Computed values

With rev-vdW-DF2, we obtain for rocksalt lead selenide (space group Fm-3m, cubic) (+3% uniaxial strain along [110], other dimensions held) a lowest optical phonon at the zone centre (negative if imaginary) of -25.45 cm⁻¹. Calculations on orthorhombic HfNb<sub>3</sub>O<sub>8</sub> (space group Immm, orthorhombic) with MACE-MPA-0 (machine-learned potential) yield a lowest optical phonon at the zone centre (negative if imaginary) of 69.19 cm⁻¹. Calculations on YPdCd (space group F-43m) with PET-MAD-S 1.6 (machine-learned potential) yield a lowest optical phonon at the zone centre (negative if imaginary) of 111.9 cm⁻¹. With DFT-PBE, we obtain for CuAlSiSe4 (space group I-4) a lowest optical phonon at the zone centre (negative if imaginary) of 72.65 cm⁻¹ and a mean electronic relative permittivity of 7.962. With MACE-MPA-0+D3(BJ) (machine-learned potential), we obtain for monoclinic Hg<sub>3</sub>Zn<sub>5</sub>O<sub>8</sub> (space group Pm, monoclinic) a lowest optical phonon at the zone centre (negative if imaginary) of 16.83 cm⁻¹. With DFT-PBEsol, we obtain for orthorhombic Sn<sub>3</sub>SiO<sub>8</sub> (space group Cmmm, orthorhombic) a lowest optical phonon at the zone centre (negative if imaginary) of 118.3 cm⁻¹. With DFT (LDA), we obtain for CuAu-ordered InGaSb2 (space group P-4m2) a lowest optical phonon at the zone centre (negative if imaginary) of 44.06 cm⁻¹. Calculations on trigonal MgZnAsF (space group P3m1, trigonal) (at 6 GPa) with DFT-PBEsol yield a lowest optical phonon at the zone centre (negative if imaginary) of -119.1 cm⁻¹. With SevenNet-l3i5 (machine-learned potential), we obtain for orthorhombic BiAlPAs (space group Pmm2, orthorhombic) a lowest optical phonon at the zone centre (negative if imaginary) of 11.86 cm⁻¹. Calculations on rhombohedral SnGeC<sub>12</sub> (space group R3m, rhombohedral) with GFN1-xTB (tight binding) yield a lowest optical phonon at the zone centre (negative if imaginary) of 74.46 cm⁻¹. Calculations on cubic elpasolite Cs<sub>2</sub>NaFeF<sub>6</sub> with MACE-MPA-0 (machine-learned potential) yield a lowest optical phonon at the zone centre (negative if imaginary) of 73.26 cm⁻¹. With WC, we obtain for orthorhombic GeSiO<sub>4</sub> (space group Cmmm, orthorhombic) a lowest optical phonon at the zone centre (negative if imaginary) of 140.7 cm⁻¹.